First-principles data

| crystal | space group | case | method | density of states N(E) averaged over approximately EF ± 0.4 eV [states/eV per atom] |
|---|---|---|---|---|
| rhombohedral S4TaW | R3m | S-site Bi (site 4 of 4), on 1 of 16 sublattice sites | r2SCAN+D3(BJ) | 0.248 |
| tetragonal Co2MoTi3 | P4/mmm | - | HSE06 | 0.581 |